Computed values

[RPBE//r2SCAN+rVV10] AlN(10-10), starting from the clean surface, with 3.2 N per nm² each exchanged for 3 Cl, reaction N(surface) + 3/2 Cl2(g) → 3 Cl(surface) + 1/2 N2(g), 0.93 nm² cell (remark: not checked against measurements): mean ΔE_rxn from zero up to this coverage = -4.96 eV
[LAK on r2SCAN geometries] a-GaZnO (Ga:Zn = 1:1), Ga atom (bonded to 5 O at 1.90 to 2.03 Å), defect-free, quenched sample 1 (remark: such values missed their lab check; a learned potential made the glass): quadrupole interaction constant C_Q of the ⁷¹Ga nucleus = 7.1 MHz
[PBE0-D3(BJ)] gas-phase reaction Ti(OiPr)4 + HF → TiF(OiPr)3 + iPrOH (remark: not checked against measurements; the reactants first form a complex; the barrier from the reactants' complex may be much higher): single-step enthalpy barrier at 298 K from separated reactants = -24.9 kJ/mol, activation entropy at 298 K and 1 bar for a single step, relative to separated reactants = -155 J/(mol K)
[ωB97M-V/SMD//B3LYP-D4] Si(OH)3-CH2NH2 dissolved in water, before any attack on the bond shown by the dash: Si–C(leaving group) Wiberg bond index = 0.76, IAO partial charge of the central Si = 1.86 e, IAO partial charge of the leaving carbon atom = -0.59 e, orbital energy of the HOMO = -9.336 eV, lowest unoccupied MO energy (orbital may be spatially diffuse) = 0.728 eV
[rev-vdW-DF2] bilayer of α-In2Se3 (fourfold side up) on α-In2Se3 (fourfold side down) midway between AbBcA BaCcB and AbBcA CbAaC stacking, at -2% biaxial strain, sites lettered from the bottom, anions in capitals (remark: not checked against measurements; a layer's own planes slip at some shifts, so it may keep its form only by symmetry; sensitive to the choice of valence shells): ΔE vs. AbBcA BaCcB stacking = 20.85 meV per unit cell, interlayer spacing d (between the facing atomic planes) = 3.119 Å
[r2SCAN-D4//ωB97X-D3(BJ)] gas-phase dissociative electron attachment e⁻ + Ta(iPr)Cl4 → TaCl4 + iPr⁻ (remark: not checked against measurements): thermochemical threshold at 0 K = 2.38 eV
[r2SCAN-D4//ωB97X-D3(BJ)] the gas-phase dissociative ionization e⁻ + Sn(NH2)3 → Sn(NH2)2⁺ + NH2 + 2 e⁻ (remark: not checked against measurements): thermochemical threshold at 0 K = 9.58 eV
[r2SCAN ΔSCF on r2SCAN+rVV10 geometries] clean CoSi2(111) with the surface stacking sequence Si/Co/Si, S atom (in SH; bonded to H, and to Si and Co of the surface) of reacted H2S (split into SH (on Co and Si) and H (on Co)), coverage 0.91 per nm² (remark: not checked against measurements; other products may be lower): ΔEB(S 2p3/2) relative to S bound to 2 H in H2S(g), with the adsorbate-free work function φ added to the Fermi-referenced EB = -2.35 eV, initial-state S 2p3/2 binding energy shift (vs. S bound to 2 H in gaseous H2S, work function of the adsorbate-free surface added) = 1.59 eV, screening contribution to the S 2p3/2 binding energy shift with respect to S bound to 2 H in gaseous H2S, with the work function of the adsorbate-free surface added = -3.94 eV
[harmonic transition-state theory on rev-vdW-DF2] reaction Al(C2H5)* + H* → Al* + C2H6* on Al-terminated θ-CuAl2(001) (remark: this method missed its lab check on barriers): log10 kb (s⁻¹ per site, unit coverages) at 300 °C = -3.4
[r2SCAN on r2SCAN+rVV10 geometries] fluorinated monoclinic HfO2(-111), with 18.3 F per nm², surface F atom (bonded to 2 Hf; 0.3 Å below the adsorbate-free surface's top heavy atom; one of 2 alike) beside intact adsorbed acetylacetone (enol), coverage 0.76 per nm² (remark: the surface is metastable, as it has a lower form; a bond of the surface opens): ground-state Bader charge of F = -0.71 e, Bader charge of F with the core hole (hole charge included) = 0.00 e, initial-state ΔBE(F 1s) range across like atoms (max − min) = 0.37 eV
[r2SCAN] niobium monoarsenide [I41md], freestanding (001) thin film (t = 0.59 nm), 4 atomic layers, unlike faces with the top one Nb-terminated, with 8.3 Cl atoms/nm² adsorbed in an ordered layer on the top face (remark: not checked against measurements; for the clean film: magnetic here, unlike the bulk, perhaps spuriously): E_ads per Cl atom (vs. ½ Cl2, negative = exothermic, ZPE excluded) = -3.35 eV
[ωB97M-V/SMD//B3LYP-D4] second intermediate in the aqueous cleavage of the Si-N bond of Si(NHSiH3)(OH)2-NHSiH3 (a cluster model of silicon nitride) by F⁻, 3 further explicit waters, etchant at 1 mol/L, associative path; at this point: adduct: Si–N(leaving group) Wiberg bond index = 0.40, IAO partial charge of the central Si = 1.84 e, IAO partial charge of the leaving nitrogen atom = -0.95 e, Wiberg bond index (WBI) for the new Si-F bond = 0.47
[r2SCAN] indium(III) arsenide [F-43m], in tension along [100], other stresses relaxed (remark: not checked against measurements): nominal tensile strain at the stress maximum = 32.5 %
[B2GP-PLYP-D3(BJ)//ωB97X-D3(BJ)] gas-phase dissociative electron attachment e⁻ + GaMe(hfac) → Ga(hfac) + CH3⁻, hfac: hexafluoroacetylacetonato (remark: not checked against measurements): thermochemical threshold at 0 K = 1.37 eV
[HSE06] α-quartz silicon dioxide [P3221], O_i–P_Si center, charge 0, spin 1/2, about C2 symmetry, nucleus: O with 1 P at 1.57 Å, part of the defect and with the most spin: isotropic hyperfine parameter a for ¹⁷O = -38.8 MHz, anisotropic ¹⁷O hyperfine coupling constant b (A∥ = a + 2b) = -128 MHz, oxygen-17 quadrupole coupling constant (QCC) = -10.5 MHz, quadrupolar asymmetry parameter ηQ = 0.79, atomic spin population (Voronoi partitioning) = 0.796 electrons, net s-electron spin within the atom's projector augmented-wave sphere = 0.010 electrons
[PBEsol on r2SCAN geometries] an extra Mg atom in porous organosilicate glass (SiCOH) with two methyl groups to three Si, charge 0, mean over cells' lowest sites (remark: not checked against measurements; the glass is a bond-switching model): formation energy in the Mg-rich limit (bulk Mg reference) = 1.09 eV, solution energy relative to a free Mg atom = -0.62 eV
[B2GP-PLYP-D3(BJ)//ωB97X-D3(BJ)] gas-phase dissociative ionization e⁻ + HfH(NMe2)3 → HfH(NMe2)2⁺ + NMe2 + 2 e⁻ (remark: not checked against measurements): thermochemical threshold at 0 K = 10.05 eV
[HSE06+rVV10 on r2SCAN+rVV10 geometries] one Co atom on free-standing monolayer 1H-MoSe2 with O in place of one Se of the upper face, where it lands from above, in a periodic sheet of 81 atoms: highest occupied level relative to vacuum on the atom side = -4.38 eV, LUMO energy relative to the vacuum level on the atom's side = -3.83 eV
[LAK on r2SCAN geometries] a-InZnO (In:Zn = 1:1), O atom (bonded to 2 In and 1 Zn at 2.02 to 2.22 Å), defect-free, quenched sample 3 (remark: such values missed their lab check; a learned potential made the glass): ¹⁷O QCC (C_Q) = 2.05 MHz
[r2SCAN with semicore states] amorphous indium gallium zinc oxide with an atomic ratio of In:Ga:Zn = 2:3:1, Ga atom (bonded to 5 O at 1.87 to 2.03 Å), defect-free, quenched sample 1 (remark: such values missed their lab check; a learned potential made the glass): quadrupole interaction constant C_Q of the ⁷¹Ga nucleus = 29.9 MHz
[rev-vdW-DF2] reaction Ru(C2H5)Cp(CO)2* + O* → Ru(cyclo[CCHCHCHCH])(C2H5)(CO)2* + OH* on Ru(10-15) (remark: this method puts whole depositions too far uphill): reaction energy at infinite separation of the adsorbed species = -1.17 eV
[rev-vdW-DF2] CH3N(CH3)CH2CHN(CH)CH3* on Al/Co-terminated CoAl(110): d(C_ads–Co_surf), shortest = 1.84 Å, d(N_ads–Al_surf), shortest = 2.19 Å, maximum C–N bond distance in the adsorbate = 1.49 Å, C–C bond length in the adsorbate = 1.54 Å
[CCSD(T)//ωB97X-D3(BJ)] the gas-phase dissociative electron attachment e⁻ + WFCl → WF⁻ + Cl (remark: not checked against measurements; a ground state's spin is unsure): thermochemical threshold at 0 K = 3.48 eV
[r2SCAN molecular dynamics] trisilicon tetranitride, Si primary knock-on atom (PKA), β-Si3N4 structure, bonded to 4 N, 182-atom cell at 0 K, kicked about 3° off [10-10], 51° from pointing at a bonded neighbour, on a line that passes 1.1 Å from the Si atom 2.8 Å ahead (remark: not checked against measurements; from the kinematics of one head-on collision with a free atom): threshold Xe ion energy for any lasting displacement damage = 58.9 eV, threshold electron energy for any lasting knock-on damage = 331 keV
[r2SCAN+rVV10] H2S adsorbed on bare zinc-blende ZnS(110), coverage 0.82 per nm², intact: deformation energy of the surface = 0.22 eV, energy cost of distorting the adsorbate from its free geometry to its adsorbed geometry = 0.01 eV, E_int between the deformed adsorbate and surface = -1.07 eV, nonlocal vdW term of the adsorption energy = -0.16 eV, zero-point vibrational energy difference upon adsorption = 0.08 eV, highest harmonic wavenumber of the adsorbate = 2492 cm⁻¹
[PBEsol ΔSCF on HSE06 geometries] amorphous SiO2 on amorphous InGaZnO4, Si atom (bonded to 4 O at 1.59 to 1.63 Å; 2.7 Å from the defect's centre; 2.2 Å into the amorphous SiO2 from the interface) at an O vacancy (charge +2; 3.0 Å into the amorphous SiO2 from the interface) in a stack (remark: atoms' shifts narrowly missed their lab check; one small model of the interface; includes a wider rearrangement of the stack; atoms move off their sites; the frozen core made Si's shifts 12% too large in test molecules; not converged with the cell's size): ΔBE(Si 2p) vs. the interior mean of defect-free amorphous SiO2 = 0.69 eV, Si 2p initial-state shift with respect to the average binding energy in the interior of the amorphous SiO2 without the defect = 0.82 eV
[r2SCAN] amorphous InGaZnO4 of low density (5.53 g/cm³), Ga atom (bonded to 4 O; 3.95 Å from the defect) at interstitial H (charge +1; as a hydroxyl; nearest metals In at 2.6 Å, In at 2.7 Å, Zn at 2.8 Å, Zn at 3.0 Å and In at 3.1 Å) (remark: such values missed their lab check; a learned potential made the glass): quadrupole interaction constant C_Q of the ⁷¹Ga nucleus = -21.5 MHz, ηQ = 0.35
[r2SCAN+rVV10] hydroxylated m-ZrO2(-111) slab carrying 4.5 bridging OH per nm², reaction C4H9O2* + H2O → C4H10O2 + OH* at a full inhibitor layer of butanal (bound by butanal + H* → C4H9O*; 3.0 per nm²), 1.33 nm² cell: net Bader charge of the reacting H atom at the TS = 0.63 e
[ωB97X-D3(BJ)] gaseous Hf(OMe)4(CO), name: carbonyltetramethoxohafnium: Hirshfeld charge on Hf = 0.81 e, lowest Hirshfeld charge on a single methoxo ligand = -0.24 e, maximum Hirshfeld charge among the OMe ligands = -0.22 e, sum of Hirshfeld atomic charges over the CO ligand = 0.11 e
[r2SCAN-D4//PBE0-D3(BJ)] gas-phase reaction Ba(hfac)2 + H2O → Ba(OH)(hfac) + Hhfac, hfac: hexafluoroacetylacetonato (remark: not checked against measurements): reaction enthalpy at 298 K = 128.4 kJ/mol
[ωB97M-V//ωB97X-D3(BJ)] gas-phase DEA reaction C2F5Cl + e⁻ → CF3CFCl⁻ + F, parent molecule: chloropentafluoroethane (remark: not checked against measurements): thermochemical threshold at 0 K = 2.89 eV
[LAK on r2SCAN geometries] amorphous indium gallium zinc oxide with an atomic ratio of In:Ga:Zn = 2:2:1, O atom (bonded to 2 In, 1 Ga and 1 Zn at 1.91 to 2.37 Å), defect-free, quenched sample 2 (remark: such values missed their lab check; a learned potential made the glass): ¹⁷O QCC (C_Q) = 2.61 MHz